Calculated properties

* Sc5Sb3AsS (Imm2): MACE-MPA-0 (machine-learned potential) average volume per atom 23.1 Å^3/atom